| compound | space group | case | functional | remark | density of states within about 0.4 eV of the Fermi level [states/eV per atom] |
|---|---|---|---|---|---|
| WNbS4 | P-6m2 | Fe substituting for Nb, 1 in 4 | r²SCAN+D3(BJ) | - | 0.176 |
| Sn6Cu3Au2Co | P3m1 | neutral V_Cu (next to 1 Au, 1 Cu and 6 Sn), 36-atom supercell | HSE06 | - | 0.349 |
| GaInAg2Ca4 | R-3m | Hg_Ga, 1 out of 4 | r²SCAN+SOC | - | 0.583 |
| WAs2 | C2/m | Ta substituting for W, 25% Ta | r²SCAN+rVV10 | - | 0.413 |
| Al4Cd3PtSr2 | P-4m2 | - | vdW-DF | doubtful | 0.431 |
| NiTaSi | Pnma | neutral Ni_Ta, 24-atom supercell | r²SCAN-L | - | 0.545 |
| SnGe | P-4m2 | Sb_Ge (next to 2 Ge and 2 Sn), 1 out of 16 | r²SCAN+rVV10+SOC | - | 0.142 |
| Ta2Ba3O7 | I4/mmm | neutral V_O (site 3 of 3), 24-atom supercell | PBEsol | - | 0.345 |
| Pd3HfTe7Se | P3m1 | - | HSEsol | - | 0.347 |
| Ga3ZnTi2 | P2/m | - | r²SCAN | - | 0.404 |
| La5YSb6 | C2/m | neutral Cu interstitial, 36-atom cell | PBEsol | - | 0.188 |
| Ag7MgBa2 | P-4m2 | Ca_Mg, 1 out of 4 | r²SCAN | - | 0.385 |